DFT (r2SCAN) predicts that Hf3O in P63/mmc has a net magnetization of 0.00 μ_B/atom.